## surface of amorphous HfO2, initially bare, where 10.0 O per nm² are each replaced by 2 F, recoil ejection of HfF from the surface, outward-normal kick to the whole HfF group incl. shared ligands, 3 Hf-O, 2 Hf-F and 1 F-Hf bonds to the surface, Hf 3.39 Å below the highest atom, 1.19 nm² cell, 0 K, one trajectory, 18.36 eV recoil
r2SCAN molecular dynamics results
remark: may be off, as the trajectory didn't conserve energy well; a learned potential made the glass
gain in potential energy (at 13.82 fs): 1.97 eV
gain in potential energy (at 25.42 fs): 4.16 eV
gain in potential energy (at 41.31 fs): 6.25 eV
gain in potential energy (at 60.59 fs): 7.38 eV
gain in potential energy (at 80.94 fs): 8.00 eV
gain in potential energy (at 102.47 fs): 9.00 eV